r²SCAN with independent particles and HSE06's gap, at 589 nm run on Ge1 O4 Zr1 in I41/a, No. 88 finished: birefringence at 589 nm, if that lies below the direct gap = 0.051, refractive index at 589 nm, if that lies below the direct gap = 2.06